formula & system & method & remark & result \\
\hline
beta-Si$_{3}$N$_{4}$ & (B$_{\mathrm{Si}}$ + P$_{\mathrm{Si}}$) complex, most favourable atomic arrangement for each defect charge & HSE06 & its two charges lie on unlike sites or axes; not checked against measurements & ε(+/0) − E$_{v}$ 0.30 eV; linear pressure coefficient of ε(+1/0) − E$_{VBM}$ -3 meV/GPa; pressure coefficient of E$_{C}$ − ε(+1/0) 17 meV/GPa \\
alpha-Al$_{2}$O$_{3}$ & point defect Cu$_{\mathrm{i}}$ & r2SCAN with HSE06 band edges & a lower state may be missing; less sure for a partly filled d or f shell; an unsure finite-size correction; the host's gap may be too narrow & ε(3+/2+) − E$_{v}$ 1.26 eV; E$_{c}$ − ε(3+/2+) 6.85 eV \\
baddeleyite-type HfO$_{2}$ & (Zr$_{\mathrm{Hf}}$ + V$_{\mathrm{O}}$) complex, 3-fold Hf-coordinated O site, mean distance 2.08 Å, total magnetic moment 0 μB for q = +2 and 1 μB for q = +1 & HISS & this method missed its lab check & ε(2+/+) − E$_{v}$ 4.19 eV; E$_{c}$ − ε(2+/+) 2.38 eV \\
quartz-type GeO$_{2}$ & point defect B$_{\mathrm{Ge}}$, most favourable atomic arrangement for each defect charge & HSE06 & not checked against measurements & ε(0/-) − E$_{v}$ 2.11 eV; linear pressure coefficient of ε(0/-1) − E$_{VBM}$ -71 meV/GPa; pressure coefficient of E$_{C}$ − ε(0/-1) 127 meV/GPa \\
an adatom of Cl on free-standing monolayer 1T-PtSe2 & - & HSE06 & such values missed their lab check & ε(+/0) − E$_{v}$ 0.63 eV; E$_{c}$ − ε(+/0) 1.35 eV; absolute (+1/0) transition level (vacuum level = 0) -5.50 eV; ε(0/-) − E$_{v}$ 1.16 eV; E$_{c}$ − ε(0/-) 0.82 eV; absolute (0/-1) transition level (vacuum level = 0) -4.97 eV \\
diamond (C) & point defect Rh$_{\mathrm{C}}$, most favourable atomic arrangement for each defect charge & DD-r2SCAN & - & ε(+/0) − E$_{v}$ 3.02 eV; linear pressure coefficient of ε(+1/0) − E$_{VBM}$ 4 meV/GPa; pressure coefficient of E$_{C}$ − ε(+1/0) 2 meV/GPa \\
substitutional H on the S site in freestanding 2H-MoS$_{2}$ monolayer & - & r2SCAN+rVV10 & such values missed their lab check & ε(+/0) − E$_{v}$ 0.45 eV; E$_{c}$ − ε(+/0) 1.31 eV; absolute (+1/0) transition level (vacuum level = 0) -5.71 eV; ε(0/-) − E$_{v}$ 1.43 eV; E$_{c}$ − ε(0/-) 0.34 eV; absolute (0/-1) transition level (vacuum level = 0) -4.73 eV \\
an extra Al atom in amorphous Al2SiO5 & mean over cells' lowest sites & HSE06 on r2SCAN geometries & not checked against measurements; a learned potential made the glass; a charge between them is left out, as it didn't stay on the guest & ε(3+/+) − E$_{v}$ 3.60 eV \\